First-principles data

- Si(110), with one H on each top Si atom, etch step (*Si)(*SiH)SiCl2 → the surface without it + SiCl2(g) (SiCl2 leaving; once the site has reacted with 1 HCl), 1.25 nm² cell: r2SCAN+rVV10 Si-Si distance at the transition state (a bond that the reaction breaks, shorter of two) 2.51 Å, Si-Si distance at the transition state (a bond that the reaction breaks, longer of two) 3.75 Å